Relaxed structures from a DFT study of a Ge vacancy near the interface of HfO2 on Ge(001)

They can include metastable forms and reference structures, such as a clean host or a free molecule. Learned potentials proposed many of the starting structures, and made any amorphous part.

A periodic cell (Ge87H4Hf37O86, charge +3, net moment 1 μB), relaxed in r2SCAN:
214
Lattice="11.3521 0 0 0 11.3521 0 -0.0988 -0.4446 27.7928" pbc="T T T"
Ge 11.058 8.832 0.414
Ge 0.425 2.437 0.482
Ge 5.846 7.951 0.524
Ge 2.687 0.013 0.641
Ge 3.331 4.987 0.64
Ge 8.146 5.517 0.552
Ge 8.727 0.02 0.689
Ge 5.151 3.218 0.679
Ge 9.833 7.034 1.652
Ge 7.082 9.793 1.719
Ge 4.225 1.362 1.949
Ge 1.506 4.074 1.968
Ge 4.215 6.875 1.975
Ge 1.297 9.883 1.978
Ge 10.109 1.423 2.058
Ge 6.952 4.091 2.079
Ge 11.311 5.607 3.131
Ge 8.496 8.419 3.232
Ge 5.684 11.214 3.209
Ge 2.769 8.391 3.263
Ge 8.528 2.754 3.373
Ge 2.825 2.662 3.471
Ge 5.675 5.6 3.496
Ge 0.013 11.273 3.508
Ge 7.098 1.255 4.689
Ge 9.951 4.242 4.713
Ge 1.365 6.957 4.659
Ge 4.242 9.819 4.663
Ge 9.876 9.795 4.748
Ge 4.24 4.131 4.812
Ge 7.15 7.046 4.802
Ge 1.429 1.314 4.923
Ge 5.718 2.704 6.135
Ge 2.778 5.566 6.121
Ge 11.317 8.359 6.11
Ge 5.671 8.468 6.148
Ge 8.489 11.244 6.15
Ge 11.328 2.823 6.208
Ge 8.599 5.63 6.228
Ge 2.915 11.207 6.214
Ge 9.896 1.348 7.548
Ge 7.116 4.168 7.534
Ge 4.227 6.964 7.503
Ge 1.336 9.797 7.522
Ge 4.323 1.31 7.59
Ge 1.446 4.206 7.638
Ge 7.107 9.837 7.586
Ge 10.064 7.007 7.723
Ge -0.029 -0.091 8.939
Ge 5.651 5.566 8.935
Ge 2.85 8.447 8.867
Ge 5.746 -0.075 9.016
Ge 2.883 2.741 8.967
Ge 8.551 2.815 8.983
Ge 8.544 8.452 9.02
Ge 0.249 5.669 9.242
Ge 1.394 1.331 10.297
Ge 7.072 7.001 10.311
Ge 4.222 9.82 10.31
Ge 7.153 1.393 10.403
Ge 4.211 4.222 10.407
Ge 10.007 4.213 10.425
Ge 9.968 9.869 10.451
Ge 2.517 5.656 11.613
Ge 2.771 -0.108 11.706
Ge 5.603 8.386 11.727
Ge 0.025 2.683 11.82
Ge 5.663 2.768 11.833
Ge 8.506 5.661 11.776
Ge 8.613 0.021 11.915
Ge -0.027 8.498 12.015
Ge 7.003 9.947 13.01
Ge 4.144 1.322 13.08
Ge 7.213 4.115 13.15
Ge 4.06 7.001 13.077
Ge 1.323 4.189 13.226
Ge 9.876 7.005 13.347
Ge 1.422 9.993 13.313
Ge 10.035 1.396 13.426
Ge 5.762 5.671 14.322
Ge 5.513 -0.127 14.439
Ge 8.092 8.381 14.505
Ge 2.702 2.595 14.607
Ge 9.087 3.363 14.631
Ge 10.841 5.116 14.552
Ge 3.184 8.801 14.592
O 6.677 7.233 14.673
Ge 0.32 0.235 15.016
O 4.434 10.005 15.209
H 6.33 0.585 15.517
O 1.585 1.453 15.551
O 3.925 3.139 15.655
H -0.053 5.332 15.989
O 5.794 5.28 16.032
O 3.05 5.619 16.189
O 2.681 8.422 16.177
O 7.967 8.813 16.198
O 8.702 3.034 16.297
O 10.985 10.836 16.402
O 8.468 5.935 16.665
Hf 6.629 7.133 16.888
O 0.191 7.818 16.922
Hf 4.115 4.384 17.346
O 4.951 7.979 17.314
O 4.337 0.68 17.416
O 5.869 3.036 17.441
Hf 1.97 6.814 17.368
O 2.192 10.623 17.383
O 8.209 0.543 17.542
Hf 7.571 4.205 17.556
Hf 4.154 9.794 17.553
O 2.363 3.224 17.838
O 6.159 10.36 17.754
O 0.354 5.594 17.9
Hf 6.255 1.131 18.02
Hf 2.445 1.19 17.956
Hf 0.485 9.589 17.965
Hf 9.941 6.794 18.104
Hf 8.208 9.899 18.118
O 6.007 5.587 18.39
O 9.914 8.829 18.367
O 7.672 7.747 18.537
O 0.462 1.224 18.659
Hf 9.731 1.545 18.657
O 2.975 5.568 18.741
O 2.026 8.284 18.817
O 10.483 3.516 18.92
O 8.003 2.717 19.015
O 8.508 5.276 19.025
Hf 1.027 4.11 19.122
O 9.728 11.024 19.375
O 4.056 9.874 19.588
O 5.751 0.862 19.913
O 2.849 1.038 19.91
O 4.281 3.632 19.869
O 0.88 10.237 19.886
Hf 6.903 6.478 19.966
O 10.365 6.711 20.035
O 7.531 10.07 20.032
Hf 9.133 3.963 20.506
O 5.954 8.121 20.602
Hf 3.469 5.364 20.736
Hf 2.424 9.073 20.734
Hf 0.835 0.805 20.766
O 10.007 1.829 20.775
O 1.209 2.826 20.774
O 1.374 5.338 20.782
Hf 5.669 10.211 20.8
Hf 4.441 2.025 20.968
Hf 9.164 10.292 21.194
O 3.345 7.29 21.283
O 7.935 5.45 21.369
O 5.418 5.729 21.456
O 10.528 4.527 21.821
Hf 10.864 6.724 21.932
O 9.338 8.464 21.982
O 8.106 3.07 22.138
O 0.825 8.348 22.078
O 4.066 9.496 22.118
O 1.91 10.853 22.087
O 10.762 -0.19 22.215
O 8.142 0.177 22.373
O 5.338 0.296 22.355
Hf 5.079 7.674 22.418
O 3.184 1.745 22.529
Hf 1.049 3.98 22.487
O 3.088 4.382 22.483
O 5.363 3.121 22.551
Hf 9.536 1.783 22.818
Hf 6.763 4.523 22.751
O 6.672 9.233 22.782
O 0.234 2.122 23.236
Hf 3.531 -0.124 23.387
O 0.805 5.837 23.439
O 6.701 6.657 23.439
Hf 0.537 9.849 23.418
O 9.523 6.431 23.497
Hf 8.282 8.124 23.777
Hf 6.679 -0.221 23.935
Hf 3.825 3.193 23.982
O 4.531 7.459 24.369
O 10.246 9.073 24.439
O 2.317 9.835 24.384
O 9.486 3.299 24.477
O 8.972 0.875 24.615
O 1.808 3.696 24.568
O 7.302 4.458 24.747
O 4.902 10.408 24.713
O 2.979 1.379 24.945
O 6.479 1.619 24.87
O 4.772 4.709 24.892
O 0.128 -0.046 25.012
O 7.87 9.805 25.01
Hf 1.019 1.797 25.123
Hf 9.302 5.315 25.13
Hf 1.432 5.715 25.388
Hf 5.979 6.25 25.351
O 8.048 6.916 25.559
Hf 3.6 8.831 25.609
Hf 9.641 10.613 25.612
Hf 8.07 2.443 25.657
O 2.128 7.496 25.805
O 10.985 5.671 26.111
O 11.221 2.475 26.664
O 5.18 7.773 26.688
O 2.545 4.857 26.898
H 0.294 8.031 26.894
O 8.448 0.592 27.037
O 8.563 4.08 26.984
H 5.559 2.362 27.075
O 3.387 9.884 27.318
O 1.5 0.765 27.632
O 9.839 9.774 27.605
O 6.633 6.015 27.67

A periodic cell (Ge87H4Hf37O86, charge +4), relaxed in r2SCAN:
214
Lattice="11.3521 0 0 0 11.3521 0 -0.0988 -0.4446 27.7928" pbc="T T T"
Ge 11.052 8.834 0.402
Ge 0.426 2.437 0.479
Ge 8.14 5.516 0.55
Ge 5.842 7.953 0.524
Ge 2.684 0.009 0.642
Ge 3.329 4.985 0.635
Ge 8.719 0.022 0.685
Ge 5.147 3.214 0.672
Ge 9.83 7.034 1.642
Ge 7.077 9.795 1.717
Ge 4.22 1.365 1.949
Ge 1.505 4.074 1.968
Ge 4.207 6.876 1.971
Ge 1.287 9.88 1.974
Ge 10.103 1.427 2.051
Ge 6.944 4.091 2.074
Ge 11.307 5.61 3.122
Ge 8.492 8.42 3.224
Ge 5.678 11.214 3.206
Ge 2.76 8.391 3.257
Ge 8.521 2.754 3.366
Ge 2.822 2.664 3.472
Ge 5.668 5.602 3.489
Ge 0.007 11.279 3.499
Ge 7.093 1.256 4.682
Ge 9.947 4.241 4.7
Ge 1.36 6.956 4.652
Ge 4.235 9.818 4.654
Ge 9.874 9.794 4.736
Ge 4.238 4.134 4.809
Ge 7.145 7.046 4.791
Ge 1.426 1.309 4.917
Ge 5.714 2.704 6.127
Ge 2.777 5.572 6.115
Ge 11.314 8.363 6.102
Ge 5.66 8.464 6.141
Ge 8.487 11.244 6.139
Ge 11.323 2.826 6.201
Ge 8.592 5.63 6.217
Ge 2.909 11.2 6.212
Ge 9.897 1.343 7.534
Ge 7.117 4.167 7.522
Ge 4.217 6.973 7.503
Ge 1.344 9.784 7.518
Ge 4.317 1.309 7.576
Ge 1.445 4.206 7.623
Ge 7.104 9.831 7.567
Ge 10.061 7.001 7.704
Ge -0.023 -0.096 8.923
Ge 5.646 5.566 8.922
Ge 2.796 8.392 8.911
Ge 5.741 -0.078 9.001
Ge 2.881 2.742 8.959
Ge 8.55 2.809 8.971
Ge 8.536 8.447 9.006
Ge 0.25 5.678 9.228
Ge 1.392 1.331 10.279
Ge 7.071 6.994 10.298
Ge 4.215 9.805 10.267
Ge 7.151 1.387 10.388
Ge 4.21 4.224 10.399
Ge 10.011 4.214 10.394
Ge 9.966 9.867 10.427
Ge 2.517 5.665 11.597
Ge 2.776 -0.106 11.703
Ge 5.598 8.4 11.726
Ge 0.024 2.689 11.819
Ge 5.665 2.766 11.82
Ge 8.503 5.656 11.78
Ge 8.62 0.016 11.902
Ge 11.299 8.524 12.029
Ge 7 9.956 13
Ge 4.154 1.319 13.071
Ge 7.212 4.106 13.146
Ge 4.066 7 13.063
Ge 1.328 4.195 13.215
Ge 9.881 6.992 13.344
Ge 1.431 9.998 13.304
Ge 10.038 1.396 13.414
Ge 5.763 5.671 14.332
Ge 5.519 -0.12 14.453
Ge 8.086 8.387 14.51
Ge 2.709 2.599 14.616
Ge 9.095 3.369 14.641
Ge 10.856 5.117 14.576
Ge 3.2 8.8 14.602
O 6.68 7.233 14.671
Ge 0.329 0.245 15.034
O 4.437 10.012 15.209
H 6.343 0.589 15.524
O 1.592 1.461 15.552
O 3.944 3.15 15.638
H -0.035 5.327 16.017
O 5.802 5.279 16.036
O 3.063 5.617 16.192
O 2.685 8.42 16.175
O 7.972 8.816 16.197
O 8.701 3.03 16.295
O 10.992 10.833 16.402
O 8.478 5.932 16.662
Hf 6.636 7.133 16.897
O 0.207 7.817 16.929
O 4.957 7.984 17.304
O 4.346 0.686 17.427
O 5.876 3.038 17.442
Hf 4.126 4.38 17.359
Hf 1.984 6.81 17.376
O 2.202 10.625 17.38
O 8.22 0.547 17.55
Hf 7.579 4.206 17.567
Hf 4.167 9.799 17.575
O 6.168 10.368 17.743
O 2.377 3.217 17.833
O 0.365 5.585 17.89
Hf 6.266 1.136 18.036
Hf 2.454 1.186 17.983
Hf 0.501 9.586 17.977
Hf 9.954 6.797 18.108
Hf 8.216 9.904 18.124
O 6.018 5.59 18.391
O 9.923 8.834 18.352
O 7.679 7.75 18.538
O 0.467 1.222 18.665
Hf 9.738 1.543 18.673
O 2.99 5.566 18.741
O 2.042 8.288 18.819
O 10.488 3.515 18.921
O 8.005 2.72 19.017
O 8.521 5.282 19.028
Hf 1.035 4.101 19.122
O 9.734 11.019 19.387
O 4.07 9.875 19.601
O 5.76 0.859 19.926
O 2.856 1.031 19.929
O 4.288 3.625 19.867
O 0.891 10.238 19.894
Hf 6.912 6.483 19.974
O 10.387 6.728 20.031
O 7.533 10.064 20.03
Hf 9.141 3.964 20.512
O 5.959 8.121 20.61
Hf 3.479 5.36 20.739
Hf 2.429 9.073 20.748
Hf 0.835 0.804 20.784
O 10.008 1.833 20.781
O 1.213 2.821 20.773
O 1.388 5.328 20.772
Hf 5.68 10.213 20.824
Hf 4.45 2.024 20.982
Hf 9.161 10.283 21.201
O 3.348 7.287 21.287
O 7.946 5.456 21.372
O 5.428 5.729 21.454
O 10.536 4.541 21.816
Hf 10.859 6.732 21.94
O 9.333 8.453 21.989
O 8.112 3.072 22.141
O 0.824 8.354 22.087
O 4.063 9.495 22.13
O 1.907 10.856 22.102
O 10.755 -0.192 22.221
O 8.13 0.173 22.36
O 5.337 0.299 22.368
Hf 5.077 7.673 22.424
O 3.187 1.748 22.539
Hf 1.055 3.985 22.483
O 3.096 4.383 22.486
O 5.367 3.127 22.555
Hf 6.769 4.526 22.748
Hf 9.53 1.774 22.824
O 6.669 9.238 22.784
O 0.231 2.126 23.225
Hf 3.53 -0.12 23.401
O 0.808 5.844 23.434
O 6.698 6.654 23.445
Hf 0.533 9.853 23.43
O 9.52 6.425 23.506
Hf 8.278 8.117 23.787
Hf 6.684 -0.213 23.946
Hf 3.83 3.192 23.992
O 4.526 7.456 24.374
O 10.238 9.075 24.444
O 2.307 9.85 24.405
O 9.481 3.277 24.487
O 8.899 0.859 24.604
O 1.807 3.701 24.563
O 7.298 4.446 24.745
O 4.901 10.406 24.721
O 6.43 1.631 24.874
O 4.766 4.707 24.915
O 0.095 -0.024 25.005
O 2.97 1.382 24.953
O 7.855 9.79 25.02
Hf 1.013 1.808 25.116
Hf 9.302 5.305 25.135
Hf 1.43 5.72 25.384
Hf 5.972 6.248 25.357
Hf 8.032 2.452 25.648
O 8.046 6.902 25.567
Hf 3.6 8.834 25.612
Hf 9.621 10.616 25.611
O 2.123 7.501 25.808
O 10.985 5.67 26.11
O 11.234 2.491 26.667
O 5.178 7.774 26.69
O 2.535 4.857 26.899
H 0.297 8.035 26.885
O 8.434 0.594 27.037
O 8.551 4.075 26.985
H 5.554 2.35 27.071
O 3.393 9.875 27.334
O 1.49 0.754 27.637
O 9.831 9.776 27.603
O 6.625 6.014 27.677

A periodic cell (Ge87H4Hf37O86, charge +2), relaxed in r2SCAN:
214
Lattice="11.3521 0 0 0 11.3521 0 -0.0988 -0.4446 27.7928" pbc="T T T"
Ge 0.336 2.399 0.472
Ge 8.144 5.502 0.542
Ge 5.853 7.929 0.5
Ge 11.124 8.725 0.479
Ge 5.11 3.193 0.64
Ge 3.284 4.957 0.599
Ge 2.641 0.017 0.65
Ge 8.821 11.23 0.701
Ge 9.823 6.991 1.691
Ge 7.078 9.758 1.717
Ge 4.203 1.35 1.943
Ge 1.453 4.054 1.927
Ge 4.186 6.858 1.923
Ge 6.924 4.059 2.038
Ge 1.304 9.865 2.017
Ge 10.089 1.369 2.089
Ge 11.291 5.569 3.155
Ge 8.479 8.391 3.246
Ge 5.673 11.203 3.205
Ge 2.785 8.379 3.282
Ge 2.783 2.654 3.447
Ge 8.485 2.715 3.365
Ge 5.633 5.571 3.449
Ge 0.01 11.243 3.54
Ge 7.067 1.237 4.714
Ge 9.914 4.202 4.719
Ge 1.356 6.938 4.657
Ge 4.248 9.816 4.696
Ge 4.21 4.114 4.798
Ge 7.087 7.023 4.773
Ge 9.855 9.779 4.761
Ge 1.426 1.299 4.929
Ge 2.783 5.572 6.122
Ge 11.303 8.34 6.106
Ge 5.669 2.688 6.151
Ge 11.297 2.772 6.205
Ge 8.498 5.581 6.185
Ge 5.669 8.45 6.174
Ge 2.908 11.221 6.245
Ge 8.468 11.221 6.166
Ge 4.224 6.949 7.548
Ge 1.322 9.785 7.527
Ge 9.879 1.313 7.58
Ge 7.051 4.149 7.575
Ge 1.462 4.171 7.606
Ge 9.91 7.034 7.638
Ge 7.095 9.834 7.628
Ge 4.299 1.328 7.669
Ge 2.932 8.548 8.844
Ge 11.257 5.467 8.934
Ge 11.308 -0.134 8.964
Ge 8.489 2.759 8.984
Ge 5.636 5.572 9.018
Ge 5.725 -0.102 9.057
Ge 2.87 2.794 9.068
Ge 8.499 8.443 9.089
Ge 1.393 1.293 10.311
Ge 6.993 7.052 10.43
Ge 4.286 9.767 10.438
Ge 7.152 1.332 10.465
Ge 9.929 4.153 10.468
Ge 10.028 9.787 10.513
Ge 4.176 4.302 10.56
Ge 2.824 -0.096 11.693
Ge -0.031 2.605 11.783
Ge 8.525 5.696 11.764
Ge 5.681 2.764 11.866
Ge 8.614 -0.058 11.968
Ge 5.39 8.183 11.967
Ge 0.171 8.333 11.964
Ge 2.622 5.773 12.051
Ge 6.956 9.849 12.972
Ge 4.188 1.314 13.124
Ge 7.278 4.107 13.137
Ge 1.263 4.083 13.183
Ge 9.941 6.998 13.349
Ge 1.546 9.934 13.289
Ge 10.049 1.341 13.456
Ge 5.866 5.623 14.345
Ge 5.553 -0.178 14.445
Ge 3.56 6.383 14.352
Ge 10.828 5.055 14.526
Ge 8.15 8.38 14.495
Ge 2.715 2.594 14.598
Ge 9.105 3.305 14.636
O 6.736 7.212 14.709
Ge 3.209 8.794 14.687
Ge 0.436 0.191 14.884
O 4.435 10.032 15.296
H 6.346 0.54 15.549
O 1.673 1.408 15.577
O 3.869 3.364 15.62
H -0.041 5.319 15.941
O 3.01 5.872 16.026
O 5.92 5.216 16.093
O 8.026 8.842 16.218
O 8.705 3.047 16.34
O 2.517 8.621 16.296
O 11.058 10.809 16.259
O 8.479 5.979 16.688
Hf 6.608 7.166 16.869
O -0.048 7.964 17.058
O 4.937 8.069 17.2
O 4.302 0.663 17.392
Hf 4.138 4.422 17.397
Hf 1.81 7.022 17.432
O 8.057 0.604 17.523
O 5.758 3.082 17.537
Hf 7.511 4.235 17.492
Hf 4.085 9.86 17.602
O 2.11 10.66 17.666
O 2.375 3.328 17.804
O 0.298 5.686 17.894
Hf 2.377 1.26 17.96
Hf 0.267 9.785 17.993
O 6.135 10.355 18.049
Hf 6.189 1.166 18.05
Hf 8.138 9.916 18.095
Hf 9.841 6.784 18.201
O 5.844 5.68 18.39
O 7.639 7.798 18.517
O 0.455 1.406 18.6
Hf 9.69 1.632 18.576
O 2.93 5.694 18.647
O 9.91 10.937 18.657
O 10.432 3.584 18.928
O 1.847 8.352 18.919
O 7.999 2.791 19.009
O 8.307 5.331 18.977
O 9.922 8.68 19.024
Hf 0.987 4.165 19.076
O 4.056 9.908 19.623
O 4.197 3.707 19.848
O 2.816 1.096 19.916
O 5.753 0.945 19.956
Hf 6.794 6.52 19.953
O 0.57 10.342 20.032
O 10.214 6.216 20.104
O 7.836 10.258 20.114
Hf 9.122 4.178 20.467
O 10.024 1.447 20.641
O 5.993 8.228 20.565
O 1.175 2.92 20.718
Hf 3.407 5.447 20.707
Hf 2.433 9.158 20.744
Hf 9.774 10.032 20.721
O 1.33 5.395 20.755
Hf 5.826 10.286 20.788
Hf 0.864 0.924 20.918
Hf 4.408 2.084 20.984
O 3.333 7.384 21.235
O 7.867 5.55 21.352
O 5.356 5.793 21.426
O 10.492 4.438 21.918
Hf 10.876 6.675 21.935
O 9.408 8.413 21.86
O 8.111 3.132 22.013
O 0.804 8.324 21.971
O 4.115 9.575 22.082
O 1.915 10.85 22.082
O 10.725 -0.355 22.286
O 5.313 0.369 22.362
Hf 5.075 7.769 22.4
O 8.088 0.283 22.53
O 3.111 1.787 22.487
Hf 1.001 3.975 22.474
O 3.044 4.45 22.462
O 5.313 3.147 22.589
Hf 9.416 1.681 22.697
Hf 6.753 4.544 22.723
O 6.654 9.298 22.748
O 0.28 1.965 23.011
Hf 3.535 -0.108 23.39
O 0.806 5.866 23.413
O 9.512 6.444 23.445
O 6.695 6.759 23.35
Hf 0.57 9.749 23.416
Hf 8.31 8.184 23.665
Hf 6.684 -0.186 23.924
Hf 3.72 3.27 23.97
O 2.419 9.693 24.245
O 4.527 7.493 24.326
O 9.532 3.386 24.442
O 10.308 8.95 24.415
O 1.66 3.664 24.519
O 7.275 4.654 24.649
O 9.614 0.933 24.673
O 4.881 10.484 24.748
O 2.835 1.383 24.884
O 4.715 4.747 24.865
O 7.995 9.897 24.908
O 6.98 1.556 24.965
Hf 0.842 1.702 24.999
O 0.373 -0.284 25.082
Hf 9.247 5.367 25.095
Hf 6.001 6.302 25.273
Hf 1.395 5.709 25.382
O 8.034 7.038 25.48
Hf 3.601 8.825 25.618
Hf 9.792 10.501 25.608
Hf 8.573 2.281 25.819
O 2.147 7.463 25.825
O 10.952 5.7 26.086
O 10.997 2.3 26.632
O 5.202 7.795 26.663
O 2.482 4.757 26.841
O 8.592 4.109 26.947
O 8.642 0.447 27.032
H 5.506 2.333 27.039
H 0.418 7.912 26.997
O 3.303 9.909 27.28
O 6.671 6.026 27.625
O 9.916 9.639 27.613
O 1.447 0.772 27.656

A periodic cell (Ge87H4Hf37O86, charge +1, net moment 1 μB), relaxed in r2SCAN:
214
Lattice="11.3521 0 0 0 11.3521 0 -0.0988 -0.4446 27.7928" pbc="T T T"
Ge 0.326 2.398 0.476
Ge 8.133 5.496 0.542
Ge 5.843 7.922 0.502
Ge 11.11 8.718 0.487
Ge 2.628 0.014 0.65
Ge 5.095 3.19 0.645
Ge 3.27 4.955 0.607
Ge 8.813 11.227 0.702
Ge 9.81 6.985 1.701
Ge 7.069 9.753 1.72
Ge 4.19 1.344 1.948
Ge 1.439 4.053 1.934
Ge 4.173 6.853 1.928
Ge 6.912 4.054 2.04
Ge 1.295 9.857 2.017
Ge 10.079 1.364 2.093
Ge 11.278 5.565 3.17
Ge 5.662 11.198 3.21
Ge 2.771 8.371 3.291
Ge 8.465 8.384 3.256
Ge 8.477 2.715 3.37
Ge 2.769 2.648 3.453
Ge 5.62 5.567 3.455
Ge 0.002 11.232 3.542
Ge 7.058 1.233 4.716
Ge 9.901 4.195 4.732
Ge 1.346 6.933 4.677
Ge 4.236 9.81 4.702
Ge 4.194 4.11 4.806
Ge 7.076 7.01 4.782
Ge 9.847 9.769 4.769
Ge 1.406 1.295 4.934
Ge 2.758 5.546 6.146
Ge 11.278 8.324 6.129
Ge 5.66 2.685 6.154
Ge 11.302 2.777 6.218
Ge 8.501 5.593 6.2
Ge 5.654 8.439 6.18
Ge 2.891 11.217 6.247
Ge 8.462 11.218 6.17
Ge 1.314 9.776 7.532
Ge 9.866 1.318 7.579
Ge 7.049 4.143 7.571
Ge 1.391 4.196 7.642
Ge 4.203 6.941 7.554
Ge 7.088 9.824 7.626
Ge 4.284 1.326 7.668
Ge 9.932 6.975 7.673
Ge 2.897 8.52 8.876
Ge 11.302 -0.129 8.96
Ge 2.847 2.805 9.05
Ge 8.496 2.775 8.997
Ge 5.635 5.572 9.013
Ge 5.713 -0.11 9.055
Ge 0.087 5.659 9.116
Ge 8.509 8.427 9.069
Ge 1.39 1.298 10.312
Ge 7.149 1.335 10.446
Ge 9.964 4.189 10.4
Ge 6.994 7.058 10.425
Ge 4.278 9.764 10.43
Ge 4.17 4.299 10.548
Ge 10.024 9.784 10.502
Ge 2.821 -0.097 11.692
Ge 8.534 5.682 11.732
Ge -0.042 2.63 11.759
Ge 5.68 2.764 11.857
Ge 0.192 8.332 11.949
Ge 8.614 -0.053 11.959
Ge 5.389 8.183 11.965
Ge 2.631 5.792 12.054
Ge 6.96 9.854 12.967
Ge 4.183 1.317 13.12
Ge 7.283 4.111 13.121
Ge 1.264 4.089 13.167
Ge 9.939 6.996 13.318
Ge 1.552 9.934 13.298
Ge 10.059 1.35 13.439
Ge 5.879 5.63 14.338
Ge 3.576 6.389 14.345
Ge 5.557 -0.169 14.438
Ge 10.828 5.061 14.507
Ge 8.162 8.387 14.486
Ge 2.712 2.604 14.591
Ge 9.11 3.307 14.621
O 6.749 7.219 14.71
Ge 3.225 8.793 14.687
Ge 0.442 0.198 14.88
O 4.444 10.04 15.304
H 6.344 0.552 15.547
O 1.677 1.419 15.588
O 3.866 3.364 15.628
H -0.038 5.336 15.918
O 3.03 5.878 16.036
O 5.939 5.216 16.09
O 8.034 8.846 16.218
O 8.711 3.052 16.333
O 2.533 8.626 16.303
O 11.062 10.828 16.268
O 8.489 5.986 16.689
Hf 6.619 7.17 16.861
O -0.041 7.97 17.053
O 4.954 8.077 17.207
O 4.308 0.666 17.395
Hf 4.14 4.432 17.385
Hf 1.818 7.026 17.428
O 8.062 0.603 17.517
O 5.763 3.087 17.537
Hf 7.518 4.238 17.479
Hf 4.088 9.863 17.594
O 2.116 10.663 17.667
O 2.377 3.335 17.813
Hf 2.381 1.267 17.945
O 0.304 5.693 17.894
Hf 6.196 1.172 18.045
Hf 0.271 9.791 17.987
Hf 8.142 9.917 18.091
O 6.14 10.359 18.067
Hf 9.848 6.785 18.195
O 5.844 5.685 18.387
O 7.648 7.799 18.516
O 0.462 1.397 18.609
Hf 9.695 1.633 18.568
O 2.93 5.696 18.652
O 9.911 10.939 18.663
O 10.44 3.584 18.921
O 1.851 8.351 18.919
O 8.005 2.788 19.003
O 8.31 5.327 18.971
O 9.93 8.68 19.021
Hf 0.992 4.177 19.078
O 4.055 9.912 19.619
O 2.822 1.103 19.91
O 4.204 3.712 19.858
Hf 6.798 6.521 19.944
O 5.76 0.953 19.952
O 0.575 10.34 20.028
O 10.217 6.213 20.102
O 7.843 10.256 20.115
Hf 9.125 4.173 20.46
O 10.028 1.464 20.639
O 5.995 8.229 20.556
O 1.181 2.925 20.718
Hf 3.41 5.449 20.709
Hf 2.435 9.16 20.74
Hf 9.779 10.025 20.718
O 1.332 5.402 20.762
Hf 5.827 10.287 20.771
Hf 0.868 0.928 20.904
Hf 4.41 2.084 20.98
O 3.337 7.387 21.236
O 7.87 5.548 21.344
O 5.359 5.797 21.425
O 10.495 4.433 21.915
Hf 10.88 6.671 21.933
O 9.411 8.407 21.856
O 8.111 3.133 22.009
O 0.804 8.324 21.969
O 4.121 9.578 22.076
O 1.918 10.854 22.075
O 10.727 -0.353 22.279
O 5.318 0.37 22.354
Hf 5.082 7.773 22.396
O 8.093 0.29 22.528
O 3.116 1.788 22.487
Hf 1.003 3.973 22.476
O 3.046 4.452 22.465
O 5.315 3.149 22.591
Hf 9.422 1.687 22.696
Hf 6.755 4.547 22.718
O 6.66 9.298 22.742
O 0.284 1.966 23.015
O 6.7 6.761 23.347
Hf 3.54 -0.107 23.384
O 0.806 5.863 23.414
O 9.515 6.439 23.444
Hf 0.572 9.753 23.411
Hf 8.314 8.181 23.663
Hf 6.689 -0.186 23.916
Hf 3.723 3.271 23.971
O 2.422 9.693 24.236
O 4.533 7.497 24.32
O 9.526 3.383 24.439
O 10.311 8.95 24.409
O 1.662 3.661 24.52
O 7.272 4.657 24.644
O 9.616 0.93 24.671
O 4.885 10.485 24.741
O 2.841 1.382 24.883
O 4.712 4.751 24.867
O 7.998 9.896 24.903
O 6.982 1.554 24.963
Hf 0.847 1.699 25.006
O 0.375 -0.286 25.079
Hf 9.244 5.364 25.096
Hf 6 6.304 25.273
Hf 1.397 5.706 25.385
O 8.036 7.039 25.477
Hf 3.6 8.826 25.617
Hf 9.793 10.499 25.609
Hf 8.576 2.275 25.822
O 2.152 7.46 25.815
O 10.951 5.694 26.082
O 10.991 2.298 26.629
O 5.197 7.795 26.662
O 2.476 4.755 26.842
O 8.585 4.105 26.942
O 8.64 0.443 27.028
H 5.485 2.336 27.04
H 0.381 7.898 26.996
O 3.29 9.919 27.266
O 1.439 0.774 27.65
O 6.662 6.022 27.614
O 9.909 9.637 27.609
